reaction ReO<sub>3</sub>Br(g) + e⁻ → ReO<sub>3</sub>⁺(g) + Br⁻(g) + e⁻
functional: PBE0-D3(BJ)//ωB97X-D3(BJ)
remark: not checked against measurements
thermochemical threshold at 0 K: 10.98 eV